Calculated properties

## rhombohedral CoPtNi3 (#160)
DFT-PBEsol results
a-axis length: 2.571 Å
unit-cell edge length c: 30.52 Å
crystal density: 12.27 g/cm3
nearest-neighbor distance averaged over all atoms: 2.463 Å
minimum interatomic distance: 2.428 Å

## tetragonal Cs2TlCl5(100) slab (#107), 19.3-Å-thick slab
HISS+SOC results
VBM depth below vacuum: 8.4 eV

## Ca5Ag4Zn, slab model of the (101) surface, roughly 7 Å in thickness, a {510} face of the cubic parent, outermost silver substituted with lithium
rev-vdW-DF2 results
work function Φ: 2.9 eV

## Mo2RuTe4 (P1), neutral Te-on-Mo antisite (site 3 of 4), 28-atom cell, from the pure elements
PET-OMAD-S (machine-learned potential) results
defect formation enthalpy ΔH_f: 3.0 eV

## Ti5Si3 (P63/mcm), Pt substituting for Ti (15-fold site), 1 in 20
DFT-PBEsol results
substitutional energy: 0.3 eV

## orthorhombic Nb2IrPdSi2 (#26), As-on-Si substitution (site 1 of 2), substituted fraction x = 1/8
DFT-PBEsol results
substitutional energy: 1.0 eV

## cubic Ra2CuPoO6 (#225), Se-on-Po substitution, substituted fraction x = 1/4
DFT (r2SCAN) results
a-axis length: 8.323 Å
avg. dopant–NN distance (6 neighbors): 1.831 Å
relative change in mean atomic volume: -1.938 %

## Au3Sn4, slab model of the (100) surface, about 8 Å thick, orientation given in the ordered crystal's axes, with indium in place of the outermost tin
DFT (r2SCAN) results
mean density of states in a window of roughly ±0.2 eV centred on E_F: 0.408 states/eV per atom

## hexagonal Sr3PdSn3Bi2(10-10) slab (#189), 21.2-Å-thick slab
DFT (r2SCAN) results
nearest-neighbor distance averaged over all atoms: 3.055 Å
extent of the slab's atomic coordinates along the surface normal: 19.76 Å
minimum interatomic distance: 2.826 Å

## Ti3AlC2 (P63/mmc), Pt substituting for Al, 1 in 8
hybrid DFT (HSE06) results
mean density of states in a window of roughly ±0.4 eV centred on E_F: 0.270 states/eV per atom

## monoclinic CsAlSe2(001) slab (#15), 11.1-Å-thick slab
SevenNet-l3i5 (machine-learned potential) results
surface energy: 0.4 J/m^2

## orthorhombic Sr2IrAuIn4 (#38)
PET-OMat-S (machine-learned potential) results
heat of formation: -0.5 eV atom⁻¹

## L12-ordered CoPt3, Ta-on-Pt substitution, substituted fraction x = 1/24
r²SCAN+rVV10 results
remark: doubtful
net spin magnetic moment per cell: 22.34 μB

## Sn2PtS6 (R-3), sheet, 1 layer
sX-LDA results
VBM depth below vacuum: 7.4 eV

## orthorhombic HfPtSi2 (#31), neutral Hf antisite on the Pt site, 32-atom supercell
DFT (r2SCAN) results
mean radial displacement of the defect's first coordination shell (positive outward): 0.083 Å

## Y4InSnC2 (P-6m2), neutral Y-on-In antisite, 32-atom cell, from the pure elements
MACE-MPA-0 (machine-learned potential) results
defect formation enthalpy ΔH_f: 1.0 eV

## hexagonal bismuth (#194), neutral interstitial Bi, 32-atom supercell
DFT-PBEsol results
mean density of states in a window of roughly ±0.4 eV centred on E_F: 0.408 states/eV per atom

## orthorhombic VWAsP(010) slab (#31), 11.4-Å-thick slab
rMS-RPBEl results
mean density of states in a window of roughly ±0.2 eV centred on E_F: 0.534 states/eV per atom

## rhombohedral Nb6Zn7 (#166), Zr-on-Nb substitution (15-fold site), substituted fraction x = 1/24
DFT-PBEsol results
mean density of states in a window of roughly ±0.4 eV centred on E_F: 0.670 states/eV per atom

## PtNiSi (P4/nmm)
MACE-MPA-0 (machine-learned potential) results
heat of formation: -0.6 eV atom⁻¹

## monoclinic Ba5Mg4In4(101) slab (#12), 9.4-Å-thick slab
DFT-PBEsol results
remark: doubtful: the cells may differ in a second way, such as a distortion that only some of them made, so their differences needn't come from the stated change
work function Φ: 2.4 eV

## rhombohedral MgLa2GeO6 (#148), Ir-on-Mg substitution, substituted fraction x = 1/4
DFT (r2SCAN) results
a-axis length: 5.578 Å
unit-cell edge length c: 13.29 Å
avg. dopant–NN distance (6 neighbors): 2.153 Å
relative change in mean atomic volume: 1.749 %

## FeSi-type PdGa(001) slab, 7.3-Å-thick slab
hybrid DFT (HSE06) results
remark: doubtful: it includes the strain energy of another functional's geometry
surface energy: 1.2 J/m^2

## Y2IrSi (Amm2), (010) surface, 10.3 Å film
TASK results
work function Φ: 3.4 eV